Relaxed structures from a DFT study of Bi on In's site in InP (F-43m)

They can include metastable forms and reference structures, such as a clean host or a free molecule. Learned potentials proposed many of the starting structures, and made any amorphous part.

A periodic cell (BiIn127P128, charge +2), relaxed in HSE06:
256
Lattice="-11.8044 11.8044 11.8044 11.8044 -11.8044 11.8044 11.8044 11.8044 -11.8044" pbc="T T T"
In 11.747 8.809 -8.809
In 8.809 11.748 -8.81
P 7.374 7.374 -7.374
P 13.288 7.38 -7.38
P 10.327 10.327 -7.354
P 7.379 13.288 -7.38
In 5.897 5.897 -5.897
In 11.799 5.899 -5.898
In 8.838 8.838 -5.88
In 5.898 11.799 -5.898
P 7.378 4.426 -4.426
P 13.281 4.429 -4.429
P 4.426 7.378 -4.426
P 10.33 7.375 -4.422
P 7.375 10.331 -4.422
P 4.429 13.282 -4.429
In 11.803 2.953 -2.953
In 17.684 2.966 -2.966
In 14.751 5.906 -2.951
In 2.953 11.804 -2.953
In 5.906 14.751 -2.951
In 2.966 17.685 -2.966
In 5.915 2.949 -2.949
In 2.948 5.915 -2.949
In 8.853 5.898 -2.946
In 5.898 8.853 -2.946
In 11.801 8.851 -2.942
In 8.851 11.802 -2.942
P 1.51 1.51 -1.51
P 7.387 1.477 -1.477
P 13.277 1.477 -1.477
P 19.158 1.477 -1.477
P 4.424 4.425 -1.484
P 10.331 4.427 -1.476
P 16.226 4.429 -1.474
P 1.477 7.387 -1.477
P 7.375 7.375 -1.477
P 13.28 7.377 -1.473
P 4.427 10.331 -1.476
P 10.327 10.328 -1.472
P 1.477 13.277 -1.477
P 7.377 13.28 -1.473
P 4.429 16.226 -1.474
P 1.477 19.158 -1.477
Bi 0 0 0
In 5.932 0 0
In 11.804 0 0
In 17.676 0 0
In 8.862 2.953 0.003
In 14.746 2.953 -0.003
In 0 5.932 0
In 5.906 5.906 0.005
In 11.804 5.902 0
In 2.953 8.863 0.003
In 8.851 8.851 0.001
In 0 11.804 0
In 5.902 11.804 0
In 2.953 14.746 -0.003
In 0 17.676 0
In 2.994 2.995 0.057
P 1.509 -1.51 1.51
P 7.387 -1.477 1.477
P 13.277 -1.477 1.477
P 19.158 -1.477 1.477
P -1.511 1.51 1.51
P 4.45 1.477 1.477
P 10.332 1.477 1.477
P 16.221 1.477 1.477
P 7.382 4.429 1.474
P 13.277 4.427 1.476
P 1.477 4.45 1.477
P -1.477 7.387 1.477
P 4.429 7.382 1.474
P 10.328 7.377 1.473
P 1.477 10.332 1.477
P 7.377 10.328 1.473
P -1.477 13.277 1.477
P 4.427 13.278 1.476
P 1.477 16.221 1.477
P -1.478 19.158 1.477
In 5.914 -2.949 2.949
In 17.694 2.949 2.949
In -2.949 5.915 2.949
In 14.756 5.898 2.947
In 11.807 8.851 2.942
In 8.851 11.807 2.942
In 5.898 14.756 2.947
In 2.948 17.694 2.949
In 11.803 -2.953 2.953
In 17.684 -2.966 2.966
In 8.862 0.003 2.953
In 14.746 -0.003 2.953
In 2.994 0.056 2.995
In 0.056 2.995 2.995
In 5.924 2.966 2.966
In 11.805 2.953 2.953
In 2.966 5.924 2.966
In 8.858 5.906 2.952
In 0.002 8.863 2.953
In 5.906 8.858 2.951
In -2.953 11.804 2.953
In 2.953 11.805 2.953
In -0.003 14.746 2.953
In -2.967 17.685 2.966
P 7.377 -4.426 4.426
P 13.281 -4.429 4.429
P 4.424 -1.483 4.425
P 10.331 -1.476 4.427
P 16.226 -1.474 4.43
P 7.382 1.474 4.429
P 13.277 1.476 4.427
P -1.484 4.425 4.425
P 4.43 4.43 4.43
P 10.327 4.429 4.429
P 16.231 4.426 4.426
P -4.426 7.378 4.426
P 1.473 7.382 4.429
P 7.378 7.378 4.427
P 13.278 7.375 4.422
P -1.476 10.331 4.427
P 4.429 10.327 4.429
P 10.327 10.327 4.417
P -4.429 13.282 4.429
P 1.476 13.278 4.427
P 7.375 13.278 4.422
P -1.474 16.226 4.429
P 4.426 16.231 4.426
P 1.477 1.477 4.45
In 5.897 -5.897 5.897
In 11.799 -5.898 5.898
In 14.751 -2.951 5.906
In 2.948 -2.949 5.915
In 8.853 -2.946 5.898
In 0 0 5.932
In 5.906 0.005 5.906
In 11.804 0 5.902
In -2.949 2.949 5.915
In 14.756 2.947 5.899
In 2.966 2.966 5.924
In 8.858 2.952 5.906
In -5.897 5.897 5.897
In 0.005 5.906 5.906
In 5.907 5.907 5.907
In 11.809 5.899 5.898
In -2.947 8.853 5.898
In 2.951 8.858 5.906
In 8.855 8.856 5.89
In -5.899 11.799 5.898
In 0 11.804 5.902
In 5.898 11.809 5.899
In -2.952 14.751 5.906
In 2.946 14.756 5.898
P 7.374 -7.374 7.374
P 13.288 -7.38 7.38
P 4.426 -4.426 7.378
P 10.33 -4.422 7.375
P 1.477 -1.477 7.388
P 7.375 -1.477 7.376
P 13.28 -1.473 7.377
P -1.477 1.477 7.388
P 4.429 1.474 7.383
P 10.328 1.473 7.377
P -4.426 4.426 7.378
P 1.474 4.429 7.383
P 7.378 4.427 7.378
P 13.278 4.422 7.375
P -7.375 7.374 7.374
P -1.477 7.375 7.375
P 4.426 7.378 7.378
P 10.32 7.38 7.38
P -4.422 10.331 7.375
P 1.473 10.328 7.377
P 7.379 10.321 7.38
P -7.38 13.288 7.38
P -1.474 13.28 7.377
P 4.421 13.278 7.375
In 11.747 -8.81 8.809
In 8.838 -5.88 8.838
In -5.88 8.838 8.838
In 11.861 8.809 8.809
In -8.81 11.748 8.81
In 8.81 11.861 8.81
In 5.898 -2.947 8.853
In 11.801 -2.942 8.851
In 2.953 0.003 8.863
In 8.851 0.001 8.851
In 11.807 2.942 8.851
In 0.002 2.953 8.863
In 5.906 2.952 8.858
In -2.947 5.898 8.853
In 2.951 5.906 8.858
In 8.855 5.89 8.856
In 0.001 8.851 8.851
In 5.889 8.856 8.856
In -2.942 11.802 8.851
In 2.942 11.807 8.851
P 10.327 -7.354 10.327
P 7.375 -4.422 10.331
P 4.427 -1.476 10.331
P 10.327 -1.472 10.328
P 1.477 1.477 10.332
P 7.377 1.473 10.329
P -1.476 4.427 10.331
P 4.429 4.429 10.327
P 10.327 4.417 10.327
P -4.422 7.375 10.331
P 1.473 7.377 10.329
P 7.379 7.38 10.321
P -7.354 10.327 10.327
P -1.473 10.328 10.328
P 4.417 10.328 10.327
P 10.294 10.294 10.294
In 8.809 -8.809 11.747
In -8.81 8.81 11.748
In 5.898 -5.898 11.799
In 2.953 -2.953 11.804
In 8.851 -2.942 11.802
In 0 0 11.804
In 5.902 0 11.804
In 8.851 2.942 11.807
In -2.953 2.953 11.804
In 2.953 2.953 11.805
In -5.899 5.898 11.799
In 0 5.902 11.804
In 5.898 5.899 11.809
In -2.942 8.851 11.802
In 2.942 8.851 11.807
In 8.809 8.81 11.861
P 7.379 -7.38 13.288
P 4.429 -4.429 13.282
P 1.477 -1.477 13.277
P 7.377 -1.473 13.28
P -1.477 1.477 13.277
P 4.427 1.476 13.278
P -4.429 4.429 13.282
P 1.476 4.427 13.278
P 7.375 4.422 13.278
P -7.38 7.38 13.288
P -1.474 7.377 13.28
P 4.422 7.375 13.278
In 2.953 -0.003 14.746
In -0.003 2.953 14.746
In 5.906 -2.952 14.751
In 5.898 2.947 14.756
In -2.952 5.906 14.751
In 2.946 5.898 14.756
P 4.429 -1.474 16.226
P 1.477 1.477 16.221
P -1.474 4.429 16.226
P 4.426 4.426 16.231
In 2.966 -2.966 17.685
In 0 0 17.676
In 2.948 2.949 17.694
In -2.967 2.966 17.685
P 1.477 -1.477 19.158
P -1.478 1.477 19.158

A periodic cell (BiIn127P128, charge +1, net moment 1 μB), relaxed in HSE06:
256
Lattice="-11.8044 11.8044 11.8044 11.8044 -11.8044 11.8044 11.8044 11.8044 -11.8044" pbc="T T T"
In 11.776 8.812 -8.812
In 8.811 11.777 -8.811
P 7.376 7.377 -7.377
P 13.287 7.364 -7.364
P 10.327 10.327 -7.365
P 7.363 13.287 -7.364
In 5.9 5.9 -5.9
In 11.801 5.891 -5.891
In 8.845 8.845 -5.89
In 5.891 11.801 -5.891
P 7.38 4.428 -4.428
P 13.281 4.422 -4.422
P 4.428 7.38 -4.428
P 10.33 7.376 -4.424
P 7.376 10.33 -4.424
P 4.422 13.281 -4.422
In 5.912 2.952 -2.952
In 17.694 2.959 -2.959
In 2.952 5.912 -2.952
In 14.752 5.903 -2.95
In 2.959 17.694 -2.959
In 11.803 2.948 -2.948
In 8.854 5.901 -2.948
In 5.901 8.854 -2.948
In 11.803 8.852 -2.947
In 2.948 11.803 -2.948
In 8.852 11.803 -2.947
In 5.903 14.753 -2.95
P 1.554 1.554 -1.554
P 7.382 1.476 -1.476
P 13.279 1.474 -1.474
P 19.169 1.477 -1.477
P 4.44 4.44 -1.483
P 10.33 4.426 -1.475
P 16.228 4.428 -1.474
P 1.476 7.382 -1.476
P 7.382 7.382 -1.477
P 13.279 7.378 -1.474
P 4.426 10.33 -1.475
P 10.329 10.33 -1.475
P 1.474 13.279 -1.474
P 7.378 13.279 -1.474
P 4.428 16.228 -1.474
P 1.477 19.169 -1.477
Bi -0.001 0 0.001
In 5.918 0 0
In 11.804 0 0
In 17.691 0 0
In 2.992 2.992 0.028
In 8.857 2.952 0.001
In 14.751 2.952 -0.001
In 0 5.918 0
In 5.913 5.913 0.003
In 11.804 5.902 0
In 2.952 8.857 0.001
In 8.855 8.856 0.001
In 0 11.804 0
In 5.902 11.804 0
In 2.952 14.751 -0.001
In 0 17.691 0
P 7.382 -1.477 1.477
P 13.279 -1.475 1.475
P 19.169 -1.477 1.477
P 4.439 1.477 1.477
P 10.329 1.474 1.475
P 16.226 1.476 1.477
P 1.477 4.439 1.477
P 7.38 4.428 1.474
P 13.279 4.426 1.475
P -1.477 7.382 1.477
P 4.428 7.38 1.474
P 10.329 7.378 1.475
P 1.474 10.329 1.475
P 7.378 10.329 1.475
P -1.475 13.279 1.475
P 4.426 13.279 1.475
P 1.476 16.226 1.477
P -1.477 19.169 1.477
P 1.555 -1.555 1.555
P -1.557 1.556 1.556
In 11.803 -2.949 2.949
In 11.805 2.948 2.949
In 14.754 5.901 2.948
In 11.805 8.852 2.947
In -2.949 11.803 2.949
In 2.948 11.805 2.949
In 8.852 11.805 2.947
In 5.901 14.754 2.948
In 5.912 -2.952 2.952
In 17.694 -2.959 2.959
In 2.992 0.028 2.993
In 8.857 0.001 2.952
In 14.751 -0.001 2.952
In 0.027 2.993 2.993
In 5.914 2.959 2.959
In 17.697 2.952 2.952
In -2.952 5.912 2.952
In 2.959 5.914 2.959
In 8.856 5.903 2.95
In 0.001 8.857 2.952
In 5.903 8.856 2.95
In -0.001 14.751 2.952
In -2.959 17.694 2.959
In 2.952 17.697 2.952
P 7.38 -4.428 4.428
P 13.281 -4.422 4.422
P 4.44 -1.483 4.441
P 10.33 -1.475 4.427
P 16.228 -1.474 4.428
P 1.477 1.477 4.439
P 7.38 1.474 4.428
P 13.279 1.475 4.427
P -1.483 4.441 4.441
P 4.428 4.428 4.428
P 10.327 4.422 4.422
P 16.228 4.428 4.428
P -4.428 7.38 4.428
P 1.474 7.38 4.428
P 7.376 7.376 4.424
P 13.278 7.376 4.424
P -1.475 10.33 4.427
P 4.422 10.327 4.422
P 10.328 10.328 4.422
P -4.422 13.281 4.422
P 1.475 13.279 4.427
P 7.376 13.278 4.424
P -1.475 16.228 4.428
P 4.428 16.228 4.428
In 5.9 -5.9 5.9
In 11.801 -5.892 5.892
In 2.952 -2.952 5.912
In 14.752 -2.95 5.903
In 8.854 -2.948 5.901
In 0 0 5.918
In 5.913 0.003 5.913
In 11.804 0 5.902
In 14.754 2.948 5.901
In -2.952 2.952 5.912
In 2.959 2.959 5.914
In 8.856 2.95 5.903
In -5.901 5.9 5.9
In 0.002 5.913 5.913
In 5.904 5.904 5.904
In 11.807 5.891 5.892
In -2.949 8.854 5.901
In 2.95 8.856 5.903
In 8.852 8.852 5.893
In -5.892 11.801 5.892
In 0 11.804 5.902
In 5.891 11.807 5.892
In -2.95 14.753 5.903
In 2.948 14.754 5.901
P 7.376 -7.377 7.377
P 13.287 -7.364 7.364
P 4.428 -4.428 7.381
P 10.33 -4.424 7.376
P 1.476 -1.477 7.382
P 7.382 -1.477 7.383
P 13.279 -1.475 7.378
P -1.477 1.476 7.382
P 4.428 1.474 7.381
P 10.329 1.474 7.378
P -4.428 4.428 7.381
P 1.474 4.428 7.381
P 7.376 4.424 7.376
P 13.278 4.424 7.376
P -7.377 7.377 7.377
P -1.477 7.382 7.383
P 4.424 7.376 7.376
P 10.321 7.364 7.364
P -4.424 10.33 7.376
P 1.474 10.329 7.378
P 7.364 10.321 7.364
P -7.364 13.287 7.364
P -1.475 13.279 7.378
P 4.423 13.279 7.376
In 11.776 -8.812 8.812
In 8.845 -5.89 8.845
In -5.89 8.845 8.845
In 11.832 8.811 8.811
In -8.812 11.776 8.812
In 8.812 11.832 8.812
In 5.901 -2.948 8.854
In 11.803 -2.947 8.852
In 2.952 0.001 8.858
In 8.856 0.001 8.856
In 11.805 2.947 8.852
In 0.001 2.952 8.858
In 5.903 2.95 8.856
In -2.949 5.901 8.854
In 2.95 5.903 8.856
In 8.852 5.892 8.853
In 0.001 8.856 8.856
In 5.892 8.852 8.852
In -2.947 11.803 8.852
In 2.947 11.805 8.852
P 10.25 10.25 10.25
P 10.327 -7.365 10.328
P 7.376 -4.424 10.33
P 4.426 -1.475 10.33
P 10.33 -1.475 10.33
P 1.474 1.474 10.329
P 7.378 1.475 10.329
P -1.475 4.426 10.33
P 4.422 4.422 10.328
P 10.328 4.422 10.328
P -4.424 7.376 10.33
P 1.474 7.378 10.329
P 7.364 7.364 10.321
P -7.365 10.327 10.327
P -1.475 10.33 10.33
P 4.422 10.328 10.328
In 8.811 -8.811 11.777
In 5.891 -5.891 11.802
In 2.948 -2.948 11.804
In 8.852 -2.947 11.803
In 0 0 11.804
In 5.902 0 11.804
In -2.949 2.948 11.804
In 2.948 2.948 11.805
In 8.852 2.947 11.806
In -5.892 5.891 11.802
In 0 5.902 11.804
In 5.891 5.892 11.807
In -8.811 8.811 11.776
In 8.812 8.812 11.832
In -2.947 8.852 11.803
In 2.947 8.852 11.806
P 7.363 -7.364 13.288
P 4.422 -4.422 13.282
P 1.474 -1.475 13.28
P 7.378 -1.475 13.28
P -1.475 1.474 13.28
P 4.426 1.475 13.279
P -4.422 4.422 13.282
P 1.475 4.426 13.279
P 7.376 4.424 13.279
P -7.364 7.364 13.288
P -1.475 7.378 13.28
P 4.424 7.376 13.279
In 5.903 -2.95 14.753
In 2.952 -0.001 14.751
In 5.901 2.948 14.755
In -0.001 2.952 14.751
In -2.95 5.903 14.753
In 2.948 5.901 14.755
P 4.428 -1.474 16.228
P 1.476 1.476 16.227
P -1.474 4.428 16.228
P 4.428 4.428 16.228
In 2.959 -2.959 17.694
In 0 0 17.691
In -2.959 2.959 17.694
In 2.952 2.952 17.697
P 1.477 -1.477 19.169
P -1.477 1.477 19.169

A periodic cell (BiIn127P128), relaxed in HSE06:
256
Lattice="-11.8044 11.8044 11.8044 11.8044 -11.8044 11.8044 11.8044 11.8044 -11.8044" pbc="T T T"
In 11.804 8.814 -8.814
In 8.814 11.804 -8.814
P 7.378 7.378 -7.378
P 10.327 10.328 -7.375
P 13.286 7.349 -7.349
P 7.348 13.287 -7.349
In 5.903 5.903 -5.903
In 11.803 5.884 -5.884
In 8.852 8.852 -5.899
In 5.884 11.803 -5.884
P 7.383 4.43 -4.429
P 13.281 4.415 -4.415
P 4.429 7.383 -4.429
P 10.329 7.377 -4.425
P 7.376 10.329 -4.425
P 4.414 13.281 -4.414
In 5.908 2.955 -2.955
In 17.703 2.952 -2.952
In 2.954 5.908 -2.955
In 11.804 8.853 -2.952
In 8.853 11.804 -2.952
In 2.952 17.703 -2.952
In 11.803 2.944 -2.944
In 8.855 5.903 -2.95
In 14.754 5.901 -2.949
In 5.903 8.855 -2.95
In 2.943 11.803 -2.943
In 5.9 14.754 -2.949
P 1.587 1.587 -1.586
P 7.377 1.476 -1.476
P 13.282 1.472 -1.472
P 19.18 1.476 -1.476
P 10.328 4.426 -1.474
P 16.23 4.427 -1.475
P 4.455 4.455 -1.482
P 1.476 7.377 -1.476
P 7.389 7.389 -1.477
P 13.278 7.378 -1.475
P 4.426 10.328 -1.474
P 10.332 10.332 -1.477
P 1.472 13.282 -1.472
P 7.378 13.279 -1.475
P 4.427 16.23 -1.475
P 1.476 19.18 -1.476
Bi -0.001 0 0.001
In 5.904 0 0
In 11.804 0 0
In 17.704 0 0
In 2.99 2.99 0.001
In 8.852 2.951 0
In 14.756 2.951 0.001
In 0 5.904 0
In 5.92 5.92 0.001
In 11.804 5.902 0
In 2.951 8.852 0
In 8.86 8.86 0.002
In 0 11.804 0
In 5.902 11.804 0
In 2.951 14.756 0.001
In 0 17.705 0
P 7.377 -1.477 1.477
P 13.282 -1.473 1.473
P 19.18 -1.477 1.477
P 4.428 1.476 1.477
P 10.326 1.472 1.473
P 16.231 1.476 1.477
P 1.476 4.429 1.477
P 7.378 4.427 1.475
P 13.28 4.426 1.475
P -1.477 7.377 1.477
P 4.427 7.379 1.475
P 10.33 7.378 1.476
P 1.472 10.326 1.473
P 7.378 10.33 1.476
P -1.473 13.282 1.473
P 4.426 13.28 1.475
P 1.476 16.231 1.477
P -1.477 19.18 1.477
P 1.588 -1.588 1.588
P -1.588 1.589 1.589
In 11.803 -2.944 2.944
In 11.805 2.944 2.944
In 8.854 5.901 2.949
In 5.901 8.854 2.949
In -2.944 11.803 2.944
In 2.943 11.805 2.944
In 5.908 -2.955 2.955
In 17.703 -2.952 2.953
In 2.99 0 2.991
In 8.852 -0.001 2.952
In 14.756 0 2.952
In 0 2.991 2.991
In 5.905 2.952 2.953
In 17.7 2.955 2.955
In -2.955 5.908 2.955
In 2.952 5.905 2.953
In 14.753 5.903 2.95
In -0.001 8.852 2.952
In 11.804 8.853 2.952
In 8.853 11.804 2.952
In 0 14.756 2.952
In 5.903 14.753 2.95
In -2.953 17.703 2.953
In 2.955 17.7 2.955
P 7.383 -4.43 4.43
P 13.281 -4.415 4.415
P 10.328 -1.475 4.426
P 16.23 -1.475 4.428
P 1.476 1.477 4.429
P 7.378 1.475 4.428
P 13.28 1.474 4.426
P 4.425 4.425 4.426
P 10.327 4.414 4.415
P 16.225 4.43 4.43
P -4.43 7.383 4.43
P 1.474 7.379 4.428
P 7.374 7.374 4.422
P 13.279 7.377 4.426
P -1.475 10.328 4.426
P 4.414 10.327 4.415
P 10.328 10.328 4.428
P -4.415 13.281 4.415
P 1.474 13.28 4.426
P 7.376 13.279 4.426
P -1.475 16.23 4.428
P 4.429 16.226 4.43
P 4.455 -1.483 4.456
P -1.483 4.456 4.456
In 5.903 -5.904 5.904
In 11.803 -5.885 5.885
In 2.955 -2.955 5.908
In 8.855 -2.95 5.904
In 14.754 -2.949 5.901
In 0 0 5.904
In 5.92 0.001 5.921
In 11.804 0 5.903
In 8.854 2.949 5.901
In 14.753 2.95 5.904
In -2.956 2.955 5.908
In 2.952 2.952 5.906
In -5.904 5.903 5.904
In 0 5.92 5.921
In 5.901 5.901 5.901
In 11.805 5.884 5.884
In 8.849 8.849 5.897
In -2.951 8.855 5.904
In 2.949 8.854 5.901
In -5.885 11.803 5.885
In 0 11.804 5.903
In 5.884 11.805 5.884
In -2.95 14.754 5.901
In 2.95 14.753 5.904
P 13.286 -7.35 7.35
P 10.321 7.348 7.349
P 7.348 10.322 7.349
P -7.35 13.287 7.35
P 7.378 -7.379 7.379
P 4.429 -4.43 7.383
P 10.329 -4.426 7.377
P 1.476 -1.477 7.377
P 7.389 -1.477 7.39
P 13.278 -1.476 7.379
P -1.477 1.476 7.377
P 4.427 1.475 7.379
P 10.33 1.476 7.379
P -4.43 4.43 7.383
P 1.474 4.427 7.379
P 7.374 4.421 7.375
P 13.279 4.425 7.377
P -7.379 7.379 7.379
P -1.477 7.389 7.39
P 4.421 7.374 7.375
P -4.426 10.329 7.377
P 1.475 10.33 7.379
P -1.476 13.279 7.379
P 4.425 13.279 7.377
In 11.803 -8.814 8.814
In 8.849 5.896 8.85
In 5.896 8.849 8.85
In 11.804 8.813 8.814
In -8.814 11.804 8.814
In 8.813 11.804 8.814
In 8.852 -5.899 8.852
In 5.903 -2.95 8.856
In 11.804 -2.952 8.853
In 2.951 0 8.853
In 8.86 0.001 8.861
In 5.901 2.949 8.855
In -0.001 2.951 8.853
In 11.804 2.952 8.853
In -2.95 5.903 8.856
In 2.949 5.901 8.855
In -5.9 8.852 8.852
In 0.001 8.86 8.861
In -2.952 11.804 8.853
In 2.952 11.804 8.853
P 10.216 10.216 10.216
P 10.327 -7.376 10.328
P 7.376 -4.426 10.33
P 4.426 -1.475 10.329
P 10.332 -1.478 10.332
P 1.472 1.472 10.327
P 7.378 1.476 10.33
P -1.475 4.426 10.329
P 4.414 4.415 10.328
P 10.328 4.427 10.328
P 7.349 7.349 10.322
P -4.426 7.377 10.33
P 1.475 7.378 10.33
P -7.376 10.328 10.328
P -1.478 10.332 10.332
P 4.427 10.328 10.328
In 8.813 -8.814 11.805
In 5.884 -5.884 11.804
In 8.853 -2.952 11.805
In 2.943 -2.944 11.803
In 0 0 11.805
In 5.902 0 11.805
In -2.944 2.944 11.803
In 2.943 2.944 11.806
In 8.853 2.952 11.804
In -5.885 5.884 11.804
In 0 5.902 11.805
In 5.884 5.884 11.805
In -8.814 8.813 11.805
In 8.814 8.814 11.804
In -2.952 8.853 11.805
In 2.952 8.853 11.804
P 7.348 -7.349 13.287
P 4.414 -4.415 13.282
P 1.472 -1.472 13.282
P 7.378 -1.476 13.279
P -1.473 1.472 13.282
P 4.426 1.474 13.28
P -4.415 4.415 13.282
P 1.474 4.426 13.28
P 7.376 4.425 13.28
P -7.349 7.349 13.287
P -1.476 7.378 13.279
P 4.425 7.377 13.28
In 5.9 -2.949 14.755
In 2.951 0 14.757
In 5.903 2.95 14.754
In 0 2.951 14.757
In -2.949 5.901 14.755
In 2.95 5.903 14.754
P 4.427 -1.475 16.23
P 1.476 1.476 16.232
P -1.475 4.427 16.23
P 4.429 4.43 16.226
In 2.952 -2.952 17.704
In 0 0 17.705
In -2.953 2.952 17.704
In 2.954 2.955 17.701
P 1.476 -1.477 19.18
P -1.477 1.476 19.18
